Computed values

formula & symmetry & theory & remark & energy relative to the composition-weighted average of K$_2$NaCuF$_6$ and Rb$_2$NaCuF$_6$ in their Fm$\bar{3}$m forms [meV per atom] \\
\hline
RbKNaCuF6 & F-43m & hybrid DFT (HSE06) & doubtful: it includes the strain energy of another functional's geometry & 1.598 \\